First-principles data

| Compound | Symmetry | System | Method | Remark | Result |
|---|---|---|---|---|---|
| ferroelectric orthorhombic (Pca2_1) Hf0.5Zr0.5O2(111) sandwiched between short-circuited Ag(111) electrodes | - | thickness: 6 cation planes, alloy: ordered, electrodes: fcc Ag strained to the film, model: abrupt single-domain, P reference: cubic fluorite, plane numbering: along P | r2SCAN+rVV10 | not checked against measurements; the electrode is strained by up to 6.6%; an electrode reconstructed | out-of-plane component of the cation–anion relative polar displacement for cation layer 1 0.12 angstrom; out-of-plane component of the cation–anion relative polar displacement for cation layer 2 0.14 angstrom; out-of-plane component of the cation–anion relative polar displacement for cation layer 3 0.14 angstrom; out-of-plane component of the cation–anion relative polar displacement for cation layer 4 0.14 angstrom; out-of-plane component of the cation–anion relative polar displacement for cation layer 5 0.14 angstrom; out-of-plane component of the cation–anion relative polar displacement for cation layer 6 0.14 angstrom |
| hydroxylated alpha-Al2O3 (0001) carrying 15.3 × 10¹⁴ bridging OH/cm² | - | band of the antisymmetric deformation of CH3 bonded to N (mixed with the antisymmetric deformation of CH3 bonded to Si; 4 modes per cell) at the reacting site after the step O-H* + SiMe2(NMe2)2 → O-SiMe2(NMe2)* + HNMe2, cell covering 1.4 square nanometres | rev-vdW-DF2 | such values missed their lab check in r2SCAN+rVV10; the product may have lower forms | intensity-weighted mean harmonic frequency 1449 cm⁻¹ |
| elementary step RhCl(CO)2* → RhCl(CO)* + CO* on Rh(111) at an H precoverage of 11.9 nm⁻² | - | 1.01 nm² of surface per periodic cell | RPBE//rev-vdW-DF2 | - | Ea from the adsorbed reactant 0.24 eV; TS energy vs. gas-phase reactant -0.97 eV; ΔETS relative to the clean surface (gas-phase reference for both) 0.69 eV |
| Ni5Al3 | Cmmm | native Al interstitial, (Al-Ni)_Ni split interstitial, axis close to ⟨100⟩, lattice parameter a smaller than b | r2SCAN + dilute-defect thermodynamics with r2SCAN vibrations | not checked against measurements | log10 ceq (per lattice site) at 400 °C, stoichiometric composition -31.4; log₁₀ of the thermal-equilibrium defect concentration per lattice site at 400 °C for an 0.2 at.% Al excess -30.6; log₁₀ of the thermal-equilibrium defect concentration per lattice site at 400 °C for an 0.2 at.% Ni excess -32.2 |
| free pair of neutral tungsten and gold atoms | - | lowest electronic state found, head-on collision, vs. center-of-mass energy | scalar-relativistic PBE0 | not checked against measurements; lacks spin-orbit coupling, which matters here | internuclear separation at closest approach for E = 1 eV 1.989 angstrom; internuclear separation at closest approach for E = 3 eV 1.900 angstrom; internuclear separation at closest approach for E = 10 eV 1.725 angstrom; internuclear separation at closest approach for E = 30 eV 1.506 angstrom; internuclear separation at closest approach for E = 100 eV 1.241 angstrom; internuclear separation at closest approach for E = 300 eV 1.008 angstrom |
| the 180° domain wall on (010) in polar orthorhombic (Pca21) Hf0.375Zr0.625O2 | - | with the tetragonal pattern kept and the polar layers in register, one random arrangement of 216 sites | r2SCAN+rVV10 | - | a (single domain) 5.255 angstrom; lattice constant b (of a single domain) 5.046 Å; single-domain lattice constant c 5.068 angstrom |
| a free-standing (010) film of 6 cation layers cut from antipolar orthorhombic (Pbca) Hf0.5Zr0.5O2 | - | indexed on a 10.0 × 5.2 × 5.1 Å cell, Hf and Zr in alternate planes, at +3% biaxial strain, bare | r2SCAN+rVV10 | not checked against measurements; it may have no barrier to the lower form; only metastable; the k-mesh can miss a band edge | ionisation energy on the higher-vacuum-level side 8.24 eV; ionisation energy on the lower-vacuum-level side 7.83 eV; EEA on the high-vacuum-level side of the film 4.49 eV; electron affinity of the surface with the lower vacuum level 4.08 eV; calculated band gap (counting any surface states) 3.75 eV |
| polar orthorhombic (Pca21) ZrO2 with Gd on 12.5% of the cation sites, Si on 6.25% of the cation sites and compensating vacancies on 3.12% of the O sites | - | stress-free, one quasi-random Zr26Gd4Si2O62 cell, uniform polarization reversal with oxygen crossing the cation planes, through Pbcm | r2SCAN+rVV10 | not checked against measurements; the polar phase is strongly distorted | ΔEsw (switching barrier) 171.8 meV per formula unit; ΔE between final and initial polarization states, E_final − E_initial, with dopants kept on their original sites 29.0 meV per formula unit; switched charge density along c divided by two (Ps) 76.7 μC cm⁻² |
| Re2Al | I4/mmm | aluminum-on-rhenium-site plus rhenium monovacancy pair | PBEsol + transition-state theory with r2SCAN vibrations | the same calculation in r2SCAN missed its lab check on diffusion in compounds | log10 of the defect diffusivity in the basal plane in cm²/s at 300 °C -22.9 |
| gas-phase electron-impact dissociative ionization e + NiBr(NH2) → NiBr⁺ + NH2 + 2e | - | - | ωB97M-V//ωB97X-D3(BJ) | not checked against measurements; a ground state's spin is unsure | minimum energy thermochemically required for the reaction at 0 K 11.96 eV |
| SiCl3F adsorbed on the (110) facet of Mo5Si3 with Si as the terminating layer | - | - | rev-vdW-DF2 | this method missed its lab check | chemisorption or physisorption energy (negative if bound) -0.38 eV; formation energy relative to HF(g), SiH4(g), HCl(g) and H2(g) -4.02 eV |
| one Cr atom on a free-standing octahedral (1T) PtSe2 monolayer missing one Se atom from its upper face | - | as adsorbed, bottom-side approach | r2SCAN+rVV10 | - | Bader charge of Cr 0.80 e; shortest Cr–Se distance d_min 2.51 angstrom |
| interstitial O in non-crystalline In-Ga oxide of metal ratio In:Ga = 2:1 | - | at a site where it rests at charge 0 as a peroxide ion, with O bonded to Ga at 2.02 Å, Ga at 2.02 Å, In at 2.30 Å, and O bonded to In at 2.20 Å, In at 2.21 Å, Fermi level at the conduction band minimum, against ½O2 | HSE06 (relaxed in HSE06) | a learned potential made the glass; not checked against measurements, and a related check on crystals missed; one site in one model | ΔEf (charge 0) 0.91 eV; ΔEf (charge -1) 0.61 eV; ΔEf (charge -2) -0.60 eV |
| a-GaZnO (Ga:Zn = 5:1) | - | O atom (bonded to 2 Ga and 1 Zn at 1.89 to 1.91 Å), undefected host, quenched structure no. 1 | HSE06 on r2SCAN geometries | such values missed their lab check; a learned potential made the glass | ¹⁷O QCC (C_Q) 4.35 MHz |
| ionizing collision of an electron with a free CF2BrI molecule producing CF2I + Br⁺ + 2e | - | - | ωB97M-V//ωB97X-D3(BJ) | - | minimum energy thermochemically required for the reaction at 0 K 14.37 eV |
| TiO2 in the anatase structure with Ti-site substitution of 3 Te per 8 f.u. | - | single SQS, zero stress, space group P1, ideal anatase axes with a ≤ b | PBEsol on r2SCAN+rVV10 geometries | this method missed its lab check; the anatase cell is partly reconstructed | ε∞,aa 5.78; ε∞ (E ∥ b) 5.70; ε∞ (E ∥ c) 6.15 |